| Crystal | Space group | System | Method | Remark | Result |
|---|---|---|---|---|---|
| cesium manganese nitride (CsMnN2) | No. 227 | - | r²SCAN | the magnetic order is undecided | largest atomic moment 0.50 μB; magnetisation 0.00 T; size of the spin polarisation at Fermi level 0.00 %; lead of parallel spins over the best other order -2 meV per magnetic atom |
| (100) Al4GeO8 surface | No. 216 | - | r²SCAN | - | ionization potential 6.0 eV |
| (113) intermetallic LaCu2Al10 surface | No. 69 | - | r²SCAN | - | surface energy 1.0 J/m2 |
| Cu2ZnHfS4 | I-42m | - | HSE06 | - | volume 20 Å³/atom |
| anti-CdCl2-type diyttrium carbide | - | - | r²SCAN | - | bulk modulus 65 GPa |
| barium tantalum oxide (Ba3Ta2O7) | No. 139 | - | r²SCAN | - | density 8.15 g/cm³; cohesive energy 6.58 eV/atom; states at Fermi level 0.23 per eV per atom |
| AlAsSe3 | No. 12 | - | DD-r2SCANH with spin-orbit coupling | - | theoretical band gap 2.7 eV |
| intermetallic Hf6ReZn5 | No. 65 | - | PBEsol | - | formation energy -0.3 eV/atom |
| BiGe15PoSb31Zn16 | No. 1 | - | HSEsol | - | density 5.80 g/cm³; energy above competing phases 41 meV/atom |
| Al3O7Sb | No. 2 | - | r²SCAN | - | magnetic moment 0.0 μB/atom |
| (201) CaLi4N6Si2Sr2 surface | No. 12 | - | r²SCAN | - | ionization potential 2.9 eV |
| scandium rhenium carbide (ScReC2) | No. 160 | - | r²SCAN | - | volume 11 Å³/atom |
| AlNa2Ni2Rh2Si3 | No. 99 | - | r2SCAN+rVV10 | - | magnetic moment 0.0 μB/atom |
| HfZrTlB2 | P-3m1 | - | r²SCAN | - | magnetic moment 0.0 μB/atom |
| Al4LiMgO16V6 | No. 20 | neutral Va_O center, O-rich | r²SCAN | - | formation energy 6.1 eV |
| Co3RuAl4 | R-3m | - | r²SCAN | - | mean energy of a set of vacancies 1.84 eV |